ωB97M-V//PBE0-D3(BJ) in PySCF gives the gas-phase reaction SbH2Et → SbH + C2H6 (remark: not checked against measurements) a reaction enthalpy at 298 K of 60.6 kJ mol⁻¹.